Calculated properties

La5NdAl6O18 (space group P321, No. 150) | r2SCAN, from the elastic constants | vL (polycrystal): 7.36 km/s | polycrystalline transverse sound velocity: 4.19 km/s | Debye temperature (TD) derived from the elastic tensor: 618 K
YScO3 (space group P63cm) | r2SCAN, from the elastic constants | vL (polycrystal): 7.63 km/s | polycrystalline transverse sound velocity: 4.10 km/s | Debye temperature (TD) derived from the elastic tensor: 574 K
K4ZnMnV4O14 (space group P-4) | r2SCAN+U, from the elastic constants | vL (polycrystal): 4.72 km/s | polycrystalline transverse sound velocity: 2.49 km/s | Debye temperature (TD) derived from the elastic tensor: 320 K
NiPd4O5 (space group P42/m) | r2SCAN+U, from the elastic constants | vL (polycrystal): 5.47 km/s | polycrystalline transverse sound velocity: 2.35 km/s | Debye temperature (TD) derived from the elastic tensor: 333 K
Cs3AlBi2 (space group P21/c) | r2SCAN+rVV10, from the elastic constants | vL (polycrystal): 2.01 km/s | polycrystalline transverse sound velocity: 1.09 km/s | Debye temperature (TD) derived from the elastic tensor: 100 K
CaGa2AlON3 (space group P63mc) | r2SCAN, from the elastic constants | vL (polycrystal): 8.14 km/s | polycrystalline transverse sound velocity: 4.70 km/s | Debye temperature (TD) derived from the elastic tensor: 681 K
MgGeTeO6 (space group P42nm, No. 102) | r2SCAN, from the elastic constants | vL (polycrystal): 7.86 km/s | polycrystalline transverse sound velocity: 4.54 km/s | Debye temperature (TD) derived from the elastic tensor: 679 K
SiB4O8 (space group C2, No. 5) | r2SCAN, from the elastic constants | vL (polycrystal): 10.53 km/s | polycrystalline transverse sound velocity: 6.55 km/s | Debye temperature (TD) derived from the elastic tensor: 1026 K
WMoTe2S2 (space group Pmc21, No. 26) | r2SCAN+rVV10, from the elastic constants | vL (polycrystal): 3.65 km/s | polycrystalline transverse sound velocity: 2.23 km/s | Debye temperature (TD) derived from the elastic tensor: 244 K
CuPd3O4 (space group Pmna) | r2SCAN+rVV10, from the elastic constants | vL (polycrystal): 5.49 km/s | polycrystalline transverse sound velocity: 2.24 km/s | Debye temperature (TD) derived from the elastic tensor: 315 K
zircon-type YAsO4 (space group I41/amd) | r2SCAN, from the elastic constants | vL (polycrystal): 6.76 km/s | polycrystalline transverse sound velocity: 3.52 km/s | Debye temperature (TD) derived from the elastic tensor: 487 K
Na4Ca4Mn8Sn3Sb5 (space group P4mm, No. 99) | r2SCAN, from the elastic constants | vL (polycrystal): 3.97 km/s | polycrystalline transverse sound velocity: 2.33 km/s | Debye temperature (TD) derived from the elastic tensor: 262 K
K3NaMg2Si2O8 (space group Pca21, No. 29) | r2SCAN+rVV10, from the elastic constants | vL (polycrystal): 6.37 km/s | polycrystalline transverse sound velocity: 3.60 km/s | Debye temperature (TD) derived from the elastic tensor: 494 K
TiPdPb (space group P-4m2) | r2SCAN, from the elastic constants | vL (polycrystal): 4.12 km/s | polycrystalline transverse sound velocity: 1.93 km/s | Debye temperature (TD) derived from the elastic tensor: 235 K
rock-salt CaO (space group Fm-3m) | r2SCAN, from the elastic constants | vL (polycrystal): 8.19 km/s | polycrystalline transverse sound velocity: 4.93 km/s | Debye temperature (TD) derived from the elastic tensor: 677 K [experiment: longitudinal speed of sound 8.118 km/s (rock salt, 298 K, Hill average of single-crystal constants, ultrasonic pulse), transverse speed of sound 4.92 km/s (298 K), Debye temperature 674.4 K (rock salt, single crystal, 298 K, from elastic constants, Hill average from single-crystal constants)]
Li3Be3As2P (space group P4/nmm) | r2SCAN, from the elastic constants | vL (polycrystal): 6.10 km/s | polycrystalline transverse sound velocity: 3.64 km/s | Debye temperature (TD) derived from the elastic tensor: 490 K
K5CuO2(O2) (space group Cc, No. 9) | r2SCAN+U, from the elastic constants | vL (polycrystal): 3.81 km/s | polycrystalline transverse sound velocity: 1.91 km/s | Debye temperature (TD) derived from the elastic tensor: 225 K
LaSeS (space group P21/c, No. 14) | r2SCAN, from the elastic constants | vL (polycrystal): 4.70 km/s | polycrystalline transverse sound velocity: 2.67 km/s | Debye temperature (TD) derived from the elastic tensor: 303 K
LaNdO2(O2) (space group Cm, No. 8) | r2SCAN, from the elastic constants | vL (polycrystal): 5.74 km/s | polycrystalline transverse sound velocity: 2.98 km/s | Debye temperature (TD) derived from the elastic tensor: 400 K